Relaxed structures from a DFT study of Ag on In's site in In2O3 (Ia-3)

They can include metastable forms and reference structures, such as a clean host or a free molecule. Learned potentials proposed many of the starting structures, and made any amorphous part.

A periodic cell (AgIn63O96, charge -1, net moment 1 μB), relaxed in HSE06:
160
Lattice="0 -10.157 -10.157 0 -10.157 10.157 -10.157 0 10.157" pbc="T T T"
In -2.198 -10.151 -7.609
In -0.011 -7.614 -7.263
O -0.971 -11.575 -6.42
O -1.431 -8.804 -6.037
In -2.543 -12.345 -5.071
In -0.008 -10.151 -5.072
O -1.418 -13.889 -4.111
O -3.665 -8.809 -4.091
O -4.099 -11.584 -3.733
O -1.343 -11.124 -3.652
O -0.921 -6.502 -3.727
In 0 -12.697 -2.887
In -2.195 -15.232 -2.541
In -2.894 -10.133 -2.543
In -2.178 -5.063 -2.55
In -0.006 -17.777 -2.191
In -5.079 -12.685 -2.195
O -3.735 -14.264 -1.429
O -6.426 -11.131 -1.403
O -1.328 -9.185 -1.422
O -0.971 -13.814 -1.345
O -4.07 -8.767 -1.281
O -0.966 -3.654 -1.344
O -1.426 -16.581 -0.972
O -3.657 -11.506 -0.968
O -1.414 -6.416 -0.964
In 0 -15.237 -0.002
In -2.54 -13.041 -0.003
In -7.616 -12.352 0.002
In -5.078 -10.16 0.012
In -2.531 -7.956 0.008
In -5.079 -5.076 0.012
In -2.54 -2.884 0.002
In -0.001 -0.001 0.003
O -3.658 -16.58 0.949
O -1.419 -11.501 0.968
O -6.504 -8.817 0.984
O -3.652 -6.419 0.984
O -1.421 -1.345 0.975
O -4.112 -13.815 1.332
O -0.965 -8.735 1.346
O -0.971 -18.895 1.351
O -1.346 -14.266 1.416
O -6.05 -11.581 1.354
O -8.814 -11.131 1.423
O -3.736 -9.184 1.448
O -6.42 -6.053 1.447
O -1.343 -4.106 1.424
O -4.106 -3.655 1.354
In 0 -12.697 2.193
In -5.078 -7.618 2.202
In 0 -2.54 2.2
In -2.888 -15.238 2.54
In -7.275 -10.159 2.546
In -2.193 -10.155 2.542
In -2.881 -5.077 2.546
In -5.076 -12.7 2.887
In -5.081 -2.536 2.887
O -4.115 -16.654 3.695
O -1.341 -16.203 3.655
O -6.421 -14.268 3.661
O -9.186 -13.818 3.737
O -0.972 -11.573 3.727
O -3.736 -11.118 3.663
O -8.819 -9.189 3.659
O -6.052 -8.737 3.742
O -4.104 -6.499 3.742
O -1.337 -6.047 3.659
O -6.42 -4.117 3.663
O -3.735 -0.968 3.661
O -3.656 -13.871 4.079
O -6.502 -11.502 4.111
O -1.424 -8.808 4.106
O -8.732 -6.428 4.106
O -3.654 -3.734 4.112
In -5.083 -20.297 5.087
In -2.566 -17.411 5.103
In -5.073 -15.253 5.087
In -10.148 -15.242 5.085
In -7.613 -13.048 5.086
In -2.539 -12.355 5.074
In -5.078 -10.16 5.08
In -0.004 -10.153 5.079
In -7.619 -7.965 5.08
In -2.537 -7.271 5.08
In -10.153 -5.083 5.079
In -5.078 -5.076 5.08
In -7.617 -2.881 5.074
O -1.381 -13.864 6.034
O -8.738 -11.504 6.046
O -3.658 -8.811 6.047
O -6.498 -6.425 6.047
O -6.492 -16.583 6.065
O -6.556 -19.52 6.354
O -3.601 -16.03 6.353
O -6.057 -13.809 6.425
O -4.112 -11.582 6.423
O -9.176 -8.745 6.425
O -0.98 -6.492 6.425
O -6.044 -3.655 6.423
O -8.813 -14.27 6.505
O -1.359 -11.118 6.496
O -6.42 -9.189 6.5
O -3.736 -6.048 6.5
O -8.798 -4.118 6.496
In 0 -12.697 7.263
In -5.078 -7.618 7.269
Ag -5.078 -17.775 7.409
In -7.262 -15.26 7.613
In -7.961 -10.161 7.616
In -2.888 -10.159 7.616
In -7.268 -5.077 7.616
In -5.077 -12.708 7.962
In -10.15 -7.617 7.966
O -8.828 -16.208 8.734
O -6.421 -11.129 8.728
O -1.352 -9.191 8.747
O -8.805 -6.045 8.746
O -3.73 -14.262 8.754
O -9.186 -11.579 8.811
O -4.111 -8.738 8.806
O -6.045 -6.498 8.806
O -9.19 -1.425 8.812
O -6.086 -16.626 8.875
O -8.742 -18.977 9.193
O -6.5 -13.887 9.189
O -3.657 -11.502 9.185
O -8.73 -8.813 9.185
O -6.5 -3.734 9.185
In -5.08 -10.16 10.149
In -5.076 -5.077 10.149
In -7.625 -17.438 10.165
In -7.616 -12.352 10.154
In -10.156 -10.156 10.155
In -2.541 -7.967 10.155
In -7.616 -7.27 10.155
In -10.155 -5.078 10.16
O -8.737 -13.893 11.125
O -6.498 -8.814 11.107
O -8.735 -3.734 11.132
O -9.191 -16.658 11.503
O -6.045 -11.578 11.489
O -9.186 -6.499 11.508
O -8.81 -11.128 11.573
O -3.73 -9.193 11.566
O -6.426 -6.044 11.566
In -5.078 -7.618 12.336
In -7.963 -15.238 12.699
In -7.269 -10.155 12.697
In -7.958 -5.085 12.705
In -10.145 -7.623 13.051
O -8.816 -9.19 13.812
O -9.185 -13.82 13.884
O -6.042 -8.739 13.852
O -6.5 -11.522 14.235
O -8.725 -6.432 14.276
In -7.591 -7.982 15.26
O -8.775 -11.529 16.191
O -9.235 -8.735 16.587
In -7.978 -10.173 17.764
